Pb2Ga2O5 in Immm
functional: SOGGA
conduction-band effective mass: 0.84 mₑ